At the r²SCAN + SOC level, LiMnVO₄ [Cmcm] shows a MAE per unit volume of 0.0016 MJ/m³ and a magneto-crystalline anisotropy energy E_MCA of 0.0008 meV per magnetic atom.